crystal; space group; case; expt.; theory; result
GaHg4O8V; F222; -; -; PET-OMAD-S+D3(BJ) (machine-learned potential); "shear modulus (Hill average) 17.01 GPa; Young's modulus (Hill average) 47.51 GPa; Poisson's ratio (Hill average) 0.396; longitudinal speed of sound in a polycrystal 3.348 km/s; transverse speed of sound in a polycrystal 1.389 km/s; elastic Debye temperature 193.5 K"
Be2Pd3; Fmmm; -; -; PET-OMAD-S (machine-learned potential); "shear modulus (Hill average) 77.34 GPa; Young's modulus (Hill average) 202.6 GPa; highest zone-centre vibration of the computed cell 469.4 cm⁻¹; Poisson's ratio (Hill average) 0.310; longitudinal speed of sound in a polycrystal 5.407 km/s; transverse speed of sound in a polycrystal 2.839 km/s"
Al4CuPt; P4/mmm; -; -; MACE-MPA-0 (machine-learned potential); "shear modulus (Hill average) 40.63 GPa; Young's modulus (Hill average) 108.1 GPa; elastic constant C11 183.9 GPa; elastic constant C12 38.23 GPa; elastic constant C13 79.75 GPa; elastic constant C33 199.1 GPa"
open-framework Si (Si24); -; -; "Si (Fd-3m): shear modulus 65 GPa, Young's modulus 162 GPa, Vickers hardness 1100 kgf/mm²; Si (cubic, Fd-3m): Poisson's ratio 0.28"; GFN1-xTB (tight binding); "shear modulus (Hill average) 33.36 GPa; Young's modulus (Hill average) 86.64 GPa; energy relative to the diamond structure 126.3 meV/atom; Poisson's ratio (Hill average) 0.299; Vickers hardness (empirical estimate) 5.037 GPa"
ordered AlP0.5Sb0.5; P-4m2; -; -; DFT (PBE); "shear modulus (Hill average) 36.16 GPa; Young's modulus (Hill average) 91.05 GPa; elastic constant C11 118.7 GPa; elastic constant C12 24.59 GPa; elastic constant C13 45.76 GPa"
Ga6AlSb7; Imm2; -; -; MACE-MPA-0 (machine-learned potential); "shear modulus (Hill average) 25.47 GPa; Young's modulus (Hill average) 65.28 GPa; Poisson's ratio (Hill average) 0.281; Vickers hardness (empirical estimate) 3.847 GPa; longitudinal speed of sound in a polycrystal 4.028 km/s; transverse speed of sound in a polycrystal 2.222 km/s"
Ba3O9SnTi2; Cm; -; -; MACE-MPA-0 (machine-learned potential); "shear modulus (Hill average) 49.27 GPa; Young's modulus (Hill average) 128.3 GPa; Poisson's ratio (Hill average) 0.302; longitudinal speed of sound in a polycrystal 5.268 km/s; transverse speed of sound in a polycrystal 2.804 km/s; elastic Debye temperature 390.7 K"
ordered InTe0.5Se0.5; R3m; -; -; PBE+D3(BJ); "shear modulus (Hill average) 14.35 GPa; Young's modulus (Hill average) 36.16 GPa; elastic constant C11 56.91 GPa; elastic constant C12 17.61 GPa; elastic constant C13 12.85 GPa; elastic constant C33 33.98 GPa"
AlO3Sc; R3c; -; AlO3Sc (perovskite, Pnma): shear modulus 140 GPa (isotropic aggregate value); MACE-MPA-0 (machine-learned potential); "shear modulus (Hill average) 102.8 GPa; Young's modulus (Hill average) 259.1 GPa; elastic constant C11 367.7 GPa; elastic constant C12 159.9 GPa; elastic constant C13 91.53 GPa; elastic constant C33 249.1 GPa"
As4In5N; I-4m2; -; -; PET-OMat-S (machine-learned potential); "shear modulus (Hill average) 27.23 GPa; Young's modulus (Hill average) 70.26 GPa; elastic constant C11 98.89 GPa; elastic constant C12 26.96 GPa; elastic constant C13 43.62 GPa; elastic constant C33 75.85 GPa"
ZrNF; F-43m; -; -; DFT (PBEsol); "shear modulus (Hill average) 72.17 GPa; Young's modulus (Hill average) 194.7 GPa; elastic constant C12 103.3 GPa; elastic constant C44 37.72 GPa; Poisson's ratio (Hill average) 0.349"
ordered AgAl0.5Ga0.5S2; I-4; -; -; PET-MAD-S 1.6 (machine-learned potential); "shear modulus (Hill average) 20.45 GPa; Young's modulus (Hill average) 55.33 GPa; elastic constant C11 84.33 GPa; elastic constant C12 55.42 GPa; elastic constant C13 53.75 GPa; elastic constant C33 72.02 GPa"
Al2GaP3; P3m1; -; -; PET-MAD-S 1.6 (machine-learned potential); "shear modulus (Hill average) 47.88 GPa; Young's modulus (Hill average) 119.7 GPa; elastic constant C11 153.2 GPa; elastic constant C12 47.95 GPa; elastic constant C13 38.15 GPa; elastic constant C33 163.5 GPa"
GaO4P; I-4; -; -; MACE-MPA-0 (machine-learned potential); "shear modulus (Hill average) 20.73 GPa; Young's modulus (Hill average) 48.22 GPa; elastic constant C11 59.95 GPa; elastic constant C12 -12.17 GPa; elastic constant C13 18.20 GPa; elastic constant C33 53.28 GPa"
NiRu; P4/mmm; lattice fixed to that of NiFe; -; MACE-MPA-0 (machine-learned potential); "shear modulus (Hill average) 175.9 GPa; Young's modulus (Hill average) 471.9 GPa; elastic constant C11 717.0 GPa; elastic constant C12 403.4 GPa; elastic constant C13 391.8 GPa; elastic constant C33 652.8 GPa"
Ge2Ni3PtSi2; Pm; -; -; PET-OMat-S (machine-learned potential); "shear modulus (Hill average) 51.96 GPa; Young's modulus (Hill average) 139.1 GPa"